First-principles data

## ordered PbZr$_{0.5}$Ti$_{0.5}$O$_3$ [#160], tungsten interstitial (W$_\text{i}$)
r²SCAN results
remark: the spin is unsure; a lower state may be missing
on-site magnetic moment of W in the +2 charge state, integrated over the PAW sphere: 2.40 Bohr magnetons
on-site magnetic moment of W in the +1 charge state, integrated over the PAW sphere: 2.04 Bohr magnetons
on-site magnetic moment of W in the 0 charge state, integrated over the PAW sphere: 1.59 Bohr magnetons
on-site magnetic moment of W in the -1 charge state, integrated over the PAW sphere: 0.90 Bohr magnetons